Formula	Symmetry	System	Functional	Energy relative to the unstrained cell [meV/atom]	Mean in-plane stress, positive in tension [GPa]
HgZnSeTe	R3m	(10-10) plane strained biaxially by -3%	Stillinger-Weber (force field)	13.60	-2.715